DFT results

## single HF molecule on free-standing graphene with a 6-atom ring vacancy, at the equilibrium physisorption geometry
RPBE-D3(0) on r2SCAN+rVV10 geometries results
remark: the molecule can also react with the sheet
magnitude of the largest atomic moment opposing the main one, in its PAW sphere: 0.53 μ_B
largest on-site moment in the PAW sphere, magnitude: 0.53 μ_B

## lone Br atom on free-standing monolayer h-BN with a four-atom defect hole consisting of one N site and its three neighbouring sites, at the landing position
r2SCAN+rVV10 results
remark: bonds of the sheet break open
magnitude of the largest atomic moment opposing the main one, in its PAW sphere: 0.57 μ_B
largest on-site moment in the PAW sphere, magnitude: 0.57 μ_B